Simulation summary

Crystal & Case & Theory & Remark & Si 2p ΔBE due to the defect (initial state, single atom, r = 3.1 Å from the defect centre) [eV] & Si 2p ΔBE due to the defect (initial state, single atom, r = 3.4 Å from the defect centre) [eV] & Initial-state ΔBE(O 1s) due to the defect (avg. of 2 atoms, 3.5 Å from defect center) [eV] & O 1s ΔBE due to the defect (initial state, single atom, r = 3.8 Å from the defect centre) [eV] & Si 2p ΔBE due to the defect (initial state, single atom, r = 4.1 Å from the defect centre) [eV] & Si 2p ΔBE due to the defect (initial state, single atom, r = 4.4 Å from the defect centre) [eV] \\
\hline
SiO2 on Si(001) (model 2) & regular Si-Si bond with added 2 F (charge 0; 1.1 Å into the Si from the interface; nearest its centre are Si at 1.3 Å, O at 1.5 Å and F at 1.5 Å) in a stack & PBEsol on HSE06 geometries & atoms' shifts narrowly missed their lab check; one small model of the interface & -0.07 & 0.07 & 0.01 & -0.05 & -0.12 & -0.16 \\